- trigonal Sn₂CaTe₃ [P-3m1], temperature: 300, doping: 20: a constant relaxation time in r2SCAN Seebeck coefficient at 300 K and an electron concentration of 10²⁰ cm⁻³ in the constant relaxation time approximation -107 μV K⁻¹, p-type Seebeck coefficient S (CRTA, p = 10²⁰ cm⁻³, T = 300 K) 43 μV K⁻¹